First-principles data

## cubic sodium rhodium gallium hydride (Na₂RhGaH₆) in Fm3̄m, cubic
r2SCAN results
E_f: -0.2 eV/atom

## ZrS in P63/mmc
r2SCAN results
net spin moment: 0.0 Bohr magnetons per atom

## monoclinic ordered BiI₀.₅Br₀.₅ in C2/m, monoclinic
r²SCAN+D3 results
mean atomic volume: 37 Å³ per atom

## orthorhombic ordered In₀.₅Ga₀.₅S in Pmn2₁, orthorhombic
r2SCAN results
theoretical density: 4.45 g/cm3

## half-Heusler LiInSn
HSE06 results
calculated E_g: 0.1 eV

## orthorhombic SrGd₂B₂N₄ in Immm, orthorhombic
PBEsol results
full-QHA α_V/3 at 300 K (PBEsol): 10.1 ×10⁻⁶ K⁻¹
fraction of the positive expansion contribution compensated by NTE modes (mode Grüneisen parameter γ_i < 0) at 300 K, calculated with PBEsol: 0.0 %

## RbYHgS3 in P21/m
r²SCAN+rVV10 results
E_f: -1.5 eV/atom

## rhombohedral lithium nickel iridium hydride (LiNiIrH₇) in R3m, rhombohedral
PBEsol results
E_f: -0.1 eV/atom

## rhombohedral potassium palladium telluride (K₂Pd₃Te₄) in R3̄m, rhombohedral
r²SCAN+rVV10 results
calculated E_g: 0.4 eV

## trigonal LiAlP₂S₆ in P3̄1c, trigonal
r²SCAN+rVV10 results
E_f: -0.8 eV/atom

## tetragonal thorium uranium boride (ThUB₂₄) in P4/mmm, tetragonal
time-dependent r²SCAN results
position of the main maximum of −Im(1/ε) in TD-DFT: 23.9 eV

## orthorhombic intermetallic LiInGa in Pnma, orthorhombic
r2SCAN results
mean atomic volume: 20 Å³ per atom